formula	symmetry	case	functional	remark	result
orthorhombic CuAl₄	Ccce	-	PBEsol	-	average volume per atom 16.5 Å³/atom
tetragonal CoCuAl₂	P4/mmm	-	PBEsol	-	average volume per atom 12.1 Å³/atom
orthorhombic CsTlBrF₂	Imm2	uniaxially strained by +2% along [001]	HSE06@PBE	doubtful: the step to a band edge, which was taken from another method's bands, may not hold here	theoretical direct band gap 3.469 eV
ZrS2	Pca21	-	WC	doubtful: it includes the strain energy of another functional's geometry	E − E(Fm3̄m) -186.2 meV atom⁻¹
2H-SnS₂	P3̄m1	+2.4% (0001) biaxial strain	PBE+D3(BJ)	-	average volume per atom 23.0 Å³/atom
hcp Ru	-	+1% (0001) biaxial strain	r²SCAN	-	mean density of states in a window of roughly ±0.2 eV centred on EF 0.740 states/eV per atom; avg. Fermi velocity vF 7.166 10⁵ m/s
trigonal MoReS₃Te	P3m1	-	LAK	-	mean density of states in a window of roughly ±0.2 eV centred on EF 0.255 states/eV per atom; spin polarization near the Fermi level 78.99 %; max. atomic spin moment ms 1.050 μB
hexagonal Ni₆BSn₂	P6̄2m	-	MACE-MPA-0 (machine-learned potential)	-	average volume per atom 12.6 Å³/atom